Simulation summary

formula  space group  system  theory  remark  result  experimental value
theta-aluminium oxide (100)  -  5.8 Å thin film  DFT (PBE)  -  CBM depth below vacuum 2.84 eV  Al2O3 (phase not stated): electron affinity = 1 eV
L12 TiCo3  Pm-3m  (111) surface, 4.1 Å film  r2SCAN meta-GGA  doubtful  work function 4.65 eV  -
Ti2Ag  I4/mmm  -  DFT (PBEsol)  -  density of states within about 0.2 eV of the Fermi energy 0.722 states/eV per atom; average band velocity magnitude at E_F 3.294 10⁵ m/s  -
niobium diphosphide (100)  C2/m  11.6 Å thin film  MACE-MPA-0 (machine-learned potential)  -  surface energy γ 1.82 J/m^2  -
Hf2Zr2C3N  R-3m  (11-20) surface, 4.9 Å film  DFT-LDA  -  computed bandgap energy 0.00 eV  -
Ge7Si3  Cm  Al_Si (site 2 of 3), substituted fraction x = 1/9  DFT (PBE)  doubtful  substitutional energy 0.27 eV  -
Ga2TeSe  P3m1  ultrathin sheet, 4L  MACE-MPA-0+D3(BJ) (machine-learned potential)  -  cleavage energy 0.37 J/m^2  -
PbGe2SeTe2  P3m1  neutral Ge-on-Pb antisite, 24-atom cell, from the pure elements  PET-OMAD-S (machine-learned potential)  -  formation energy E_f 0.54 eV  -
YSc2Al3N6  Cm  v_Al (q = 0) (6-fold site), supercell size: 24 atoms, reference: pure elements  DFT (PBE)  -  formation energy E_f 5.24 eV  -
Ge3Si3N8  C2  B_Si (site 2 of 2), substituted fraction x = 1/6  DFT-LDA  -  lattice parameter along the a axis 9.228 Å; lattice parameter b 6.522 Å; c-axis lattice parameter 6.498 Å; average nearest-neighbor distance at the 4-coordinate dopant site 1.602 Å; ΔV/V (per-atom volumes) -2.491 %  -
Sc2InN3  C2/m  (100) surface, 9.6 Å film  DFT (PBE)  -  work function 4.07 eV  -
Sn3Si3N8  Pm  Bi_Si (site 2 of 3), substituted fraction x = 1/6  r2SCAN meta-GGA  -  lattice parameter along the a axis 8.247 Å; lattice parameter b 3.226 Å; c-axis lattice parameter 8.516 Å; average nearest-neighbor distance at the 4-coordinate dopant site 2.194 Å; ΔV/V (per-atom volumes) 5.447 %  -
BaTaS3 (10-10)  P63/mmc  11.8 Å thin film  SevenNet-l3i5 (machine-learned potential)  -  surface energy γ 0.14 J/m^2  -
antimony tritelluride  R-3m  ultrathin sheet, 2L  revPBE+D3(BJ)  -  IP 4.56 eV  -
Hf4AgCu (100)  C2/m  22.7 Å thin film  DFT-LDA  -  density of states within about 0.2 eV of the Fermi energy 0.938 states/eV per atom  -
Sc5AlN6  C2/m  -  DFT (PBE)  -  wavenumber of the lowest-lying optical phonon at the Brillouin zone centre (negative if imaginary) 159.3 cm⁻¹  -
Li2Pt  P6/mmm  (11-20) surface, 10.4 Å film  PBE+SOC  -  computed bandgap energy 0.00 eV  -
GeSi3O8  C2  -  HSE06@PBE  -  computed bandgap energy 6.74 eV  -
Cd2TeSe  P-4m2  -  r2SCAN meta-GGA  -  density 5.605 g/cm³; mean distance to the closest neighbouring atom 2.717 Å; average distance from Te to its 4 nearest neighbors 2.814 Å; average distance from Se to its 4 nearest neighbors 2.685 Å  -
Pb3C2Ge  P3m1  v_Ge (q = 0), supercell size: 24 atoms, reference: pure elements  r2SCAN meta-GGA  -  formation energy E_f -1.18 eV  -
MoSSe  P63mc  sheet, 3 layers  HSE06@PBE  doubtful  IP 3.98 eV  -
MgLaGa  P31m  v_La (q = 0), 27 atoms/cell  vdW-DF2  -  density of states within about 0.4 eV of the Fermi energy 0.571 states/eV per atom  -
SnSiO4  P-421m  -  DFT (PBE)  -  average volume per atom 10.2 Å³/atom  -
B5N2P3  Imm2  -  PBE+D3(BJ)  doubtful: it includes the strain energy of another functional's geometry  enthalpy of formation -0.41 eV/atom  -
zirconium nitride bromide  -  ultrathin sheet  DFT (PBE)  -  IP 6.23 eV  -
AlB3P4  -  sheet  DFT (PBEsol)  -  CBM depth below vacuum 3.88 eV  -
Ge2N2O (010)  Cmc21  8.7 Å thin film  DFT-LDA  -  computed bandgap energy 1.66 eV  -
NbWSe4  C2/m  ultrathin sheet, layer number N = 1  PBE+D3(BJ)  -  enthalpy of formation -0.58 eV/atom  -
Ba3SrIn4O10  P1  -  DFT (PBE)  -  density 5.950 g/cm³; mean distance to the closest neighbouring atom 2.229 Å; lattice parameter along the a axis 6.027 Å; lattice parameter b 6.216 Å; c-axis lattice parameter 9.362 Å; average distance from Ba to its 7 nearest neighbors 2.815 Å  -
ZrSSe  C2/m  -  r2SCAN+D3(BJ)  -  lattice parameter along the a axis 13.65 Å; lattice parameter b 3.727 Å; c-axis lattice parameter 6.450 Å; density 4.607 g/cm³; mean distance to the closest neighbouring atom 2.604 Å; conventional unit-cell parameter β 117.3 °  -
CoAg2Cu (100)  Ama2  8.6 Å thin film  DFT (PBEsol)  -  surface energy γ 1.25 J/m^2  -
Al2AsPO8  I-4  -  DFT (PBE)  doubtful: it includes the strain energy of another functional's geometry  mixing enthalpy with respect to I-4 AlAsO4 and I-4 AlPO4 1.737 meV per atom  -